DFT results

formula, system, functional, remark, "reactive chemisorption energy, gas-phase reference (negative = exothermic) [eV]"
MoF6 adsorbed on amorphous Al2O3 with 7.2 F per nm², "coverage 0.90 per nm², reacted: MoOF6 (with O from the surface, on Al)", RPBE-D3//r2SCAN+rVV10, "not checked against measurements; one small patch, and a learned potential made the glass; the surface is metastable, as it has a lower form; other products may be lower", -2.00
"bis(N,N'-diisopropylacetamidinato)manganese adsorbed on α-cristobalite SiO2(101) with 4.9 single silanols per nm²", "coverage 0.61 per nm², reacted: MnC16H36N4 (with H2 from the surface, on O), 2 Mn-N bonds opened", ωB97M-V//r2SCAN+rVV10, the same calculation in r2SCAN+rVV10 missed its lab check; other products may be lower, -3.52